Computed values

According to HSE06, the neutral point defect V_{O} (site 7 of 9) in NbTiO₄ (Cm, monoclinic) (vs. pure elements, 36 atoms/cell) (remark: doubtful: it includes the strain energy of another functional's geometry) has a formation energy of 5.99 eV.